Computed values

FrGaS2 (space group C2/c) by TASK (remark: doubtful) -> conduction-band effective mass 0.95 m0
Ta2NbW3 (space group Cmmm), (010) surface, 20.4 Å film by DFT (PBEsol) -> vacuum work function 4.76 eV